First-principles data

SiCl$_4$(a) → SiCl$_3$(a) + Cl(a) on Si-terminated t-WSi$_2$(112) predosed to a coverage of 6.4 Br atoms/nm², in-plane cell area 1.24 nm² | rev-vdW-DF2 (remark: the layer has a lower arrangement that the search missed; the surface itself rearranges; counts from the reactant's rearranged layer; the top may be too high, as its layer is in a higher form than the reactant's) | transition-state Cl–Si bond length for the bond being broken: 2.14 angstrom | rigid-slab imaginary frequency at the first-order saddle point, given as a positive number: 78 cm^-1 | Bader charge on the adsorbate in the transition state (net): -0.34 e | ΔZPE‡ (forward): -0.02 eV
the reaction SiH2Cl2* → SiH2Cl* + Cl* on Si-terminated NbSi2(10-12) precovered with 16.3 F per nm², 1.53 nm² cell | rev-vdW-DF2 (remark: the layer has a lower arrangement that the search missed; the barrier may be far too high, as the path may not begin at the reactant's lowest pose; the surface itself rearranges; counts from the reactant's rearranged layer; the top may be too high, as its layer is in a higher form than the reactant's; may include a further rebuilding of the surface) | transition-state Cl–Si bond length for the bond being broken: 2.41 angstrom | rigid-slab imaginary frequency at the first-order saddle point, given as a positive number: 216 cm^-1 | Bader charge on the adsorbate in the transition state (net): 0.02 e | ΔZPE‡ (forward): -0.02 eV